Computed values

zinc blende Si₀.₅Ge₀.₅, Oᵢ–V_{Si} complex, alloy with ordered site occupancy, spin-only moment 1 μ_B at charge state -1, 0 μ_B at charge state -2 / HISS (remark: the same atoms are lower as another defect) / ΔQ (-1/-2) 2.36 amu^½ Å / ΔR_max between charge states -1 and -2 0.14 Å
wurtzite GaN (P63mc), Cd on Ga's site next to a vacancy of Ga, net spin 2 μB at charge 0 and 3 μB at charge -1, in a metastable form at charge 0 / DD-r2SCAN (remark: the same atoms are lower as another defect; may be a broken-symmetry spin state; the spin is unsure) / ΔQ (0/-1) 1.80 amu^½ Å / ΔR_max between charge states 0 and -1 0.17 Å
gallium arsenide, Asᵢ center, spin magnetic moments of 0 and 1 μB in charge states +1 and 0, respectively, metastable in charge state +1 / r²SCAN / ΔQ (+1/0) 2.55 amu^½ Å / ΔR_max between charge states +1 and 0 0.14 Å
4H-SiC (P63mc), Si on C's site next to interstitial H, on the hexagonal site of C, net spin 1 μB at charge 0 and 0 μB at charge -1, in a metastable form at charge -1 / HSE06 (remark: one charge is never the lowest (negative U)) / ΔQ (0/-1) 1.18 amu^½ Å / ΔR_max between charge states 0 and -1 0.46 Å
diamond cubic Si (Fd-3m), Ir on Si's site, net spin 0 μB at charge +1 and 1 μB at charge 0 / r²SCAN / ΔQ (+1/0) 2.00 amu^½ Å / ΔR_max between charge states +1 and 0 0.11 Å
near-interface O dangling bond bonded to two Al for a-Al₂O₃ on 1L-MoS₂, distance from interface 1 into the amorphous Al₂O₃: 1.7 Å / HSE06+D3(BJ) (remark: one site in one model; the glass itself may hold the carrier; this method missed its lab check) / ΔQ (0/-1) 4.9 amu^½ Å
alpha-quartz silica, Hᵢ–Al_{Si} complex, total magnetic moment 1 μB for q = -1 and 0 μB for q = -2 / HSE06 (remark: one charge is never the lowest (negative U); the pair isn't bound at some charges) / ΔQ (-1/-2) 4.46 amu^½ Å / ΔR_max between charge states -1 and -2 1.21 Å
HfZrO4 (Pc), Rh on Hf's site, net spin 0 μB at charge -3 and 1 μB at charge -4, in a metastable form at charge -3 / DD-r2SCAN (remark: it has rearranged away from the named sites; one charge is never the lowest (negative U)) / ΔQ (-3/-4) 4.40 amu^½ Å / ΔR_max between charge states -3 and -4 0.54 Å
interstitial O near the interface of amorphous HfO2 on amorphous InGa3Zn2O8, 0.0 Å into the amorphous HfO2 from interface 2, bonded to 2 O at charge +2, bonded to 2 Hf + 1 In + 1 Zn at charge -2 / HSE06 (remark: one site in one model; a metastable level; includes a wider rearrangement of the stack; the defect moves or rebonds away from this site; not converged with the cell's size; this method missed its lab check; includes rebonding) / ΔQ (0/-1) 27.5 amu^½ Å
aluminum nitride, K_{Al} center, total magnetic moment 0 μB for q = +2 and 1 μB for q = +1 / DD-r2SCAN (remark: the spin is unsure; may be a broken-symmetry spin state) / ΔQ (+2/+1) 1.24 amu^½ Å / ΔR_max between charge states +2 and +1 0.10 Å
interstitial oxygen near the interface between amorphous HfO₂ and the underlying amorphous InGaZn₄O₇, distance to interface 1 = 2.4 Å, in a-HfO₂, local coordination 3 Hf + 1 O at q = +2, 4 Hf at q = -2 / HSE06 (remark: one site in one model; a metastable level; the defect moves or rebonds away from this site; its depth differs with its charge; this method missed its lab check; includes rebonding) / ΔQ (+2/+1) 33.6 amu^½ Å
α-alumina, Hᵢ–F_{O} complex, spin magnetic moments of 0 and 1 μB in charge states +2 and +1, respectively, metastable in charge state +2 / r²SCAN (remark: one charge is never the lowest (negative U); the pair isn't bound at some charges) / ΔQ (+2/+1) 2.32 amu^½ Å / ΔR_max between charge states +2 and +1 0.99 Å
indium phosphide, In_{P} center, total magnetic moment 2 μB for q = +2 and 3 μB for q = +1 / HSE06 (remark: the spin is unsure) / ΔQ (+2/+1) 4.54 amu^½ Å / ΔR_max between charge states +2 and +1 0.27 Å
baddeleyite-type hafnium oxide, Wᵢ center, total magnetic moment 0 μB for q = +4 and 1 μB for q = +3 / DD-r2SCAN (remark: the spin is unsure; an unsure charge correction) / ΔQ (+4/+3) 2.39 amu^½ Å / ΔR_max between charge states +4 and +3 0.14 Å
cubic Sc2O3 (Ia-3), N on O's site, net spin 0 μB at charge +1 and 1 μB at charge 0 / DD-r2SCAN / ΔQ (+1/0) 4.28 amu^½ Å / ΔR_max between charge states +1 and 0 0.72 Å
interstitial H near the orthorhombic HfO₂(100)/amorphous SiO₂ interface, amorphous SiO₂ layer, 6.4 Å away from interface 1, bonded to 1 oxygen when the charge is +1 and to 1 silicon when it is -1 / HSE06 (remark: one site in one model; its depth differs with its charge; this method missed its lab check; includes rebonding) / ΔQ (+1/-1) 9.5 amu^½ Å